Al1 Cu1 Sc1 Y1 in F4̄3m, No. 216 | DFT-r2SCAN | unscreened Drude plasma frequency ħω_p: 3.32 eV | lowest plasmon energy: 13.11 eV | plasmonic figure of merit −ε′/ε″ at 633 nm: 0.04 | solar absorptance of an opaque sample: 49 % | VLT (10 nm film): 34 % | average interband ε₂ between 800 and 2500 nm: 24
Hf3 N4 Sr1 in P6₃/mmc, No. 194 | DFT-r2SCAN | unscreened Drude plasma frequency ħω_p: 4.70 eV | lowest unscreened intraband plasma energy over electric-field directions: 4.19 eV | lowest plasmon energy: 2.41 eV | above-plasmon transparency window width: 0.42 eV | plasmonic figure of merit −ε′/ε″ at 633 nm: 2.7 | solar absorptance of an opaque sample: 37 %
Fe1 Ni2 in I4₁/amd, No. 141 | DFT-r2SCAN | unscreened Drude plasma frequency ħω_p: 6.32 eV | lowest unscreened intraband plasma energy over electric-field directions: 6.22 eV | lowest plasmon energy: 12.11 eV | plasmonic figure of merit −ε′/ε″ at 633 nm: 0.20 | solar absorptance of an opaque sample: 33 % | VLT (10 nm film): 15 %
Ba2Pt6SiB in R-3m | DFT-r2SCAN | unscreened Drude plasma frequency ħω_p: 2.71 eV | lowest unscreened intraband plasma energy over electric-field directions: 1.22 eV | lowest plasmon energy: 12.21 eV | solar absorptance of an opaque sample: 45 % | VLT (10 nm film): 26 % | width of the hyperbolic region: 0.00 eV
Ba2 In5 Sn1 Sr3 in P6̄m2, No. 187 | DFT-r2SCAN | unscreened Drude plasma frequency ħω_p: 1.94 eV | lowest unscreened intraband plasma energy over electric-field directions: 1.25 eV | lowest plasmon energy: 9.92 eV | plasmonic figure of merit −ε′/ε″ at 633 nm: 0.03 | solar absorptance of an opaque sample: 44 % | VLT (10 nm film): 25 %
Ru1 Sc3 in Cmcm, No. 63 | DFT-r2SCAN | unscreened Drude plasma frequency ħω_p: 2.39 eV | lowest unscreened intraband plasma energy over electric-field directions: 1.86 eV | lowest plasmon energy: 12.79 eV | plasmonic figure of merit −ε′/ε″ at 633 nm: 0.06 | solar absorptance of an opaque sample: 44 % | VLT (10 nm film): 25 %
Ge3 Pt1 Te4 Y8 in R3̄m, No. 166 | r2SCAN+rVV10 | unscreened Drude plasma frequency ħω_p: 1.75 eV | lowest plasmon energy: 14.87 eV | solar absorptance of an opaque sample: 62 % | VLT (10 nm film): 43 % | width of the hyperbolic region: 0.00 eV | average interband ε₂ between 800 and 2500 nm: 12
Ga1 N1 Ti1 Y2 in P4/mmm, No. 123 | DFT-r2SCAN | unscreened Drude plasma frequency ħω_p: 2.00 eV | lowest unscreened intraband plasma energy over electric-field directions: 1.86 eV | lowest plasmon energy: 14.22 eV | solar absorptance of an opaque sample: 50 % | VLT (10 nm film): 25 % | width of the hyperbolic region: 0.00 eV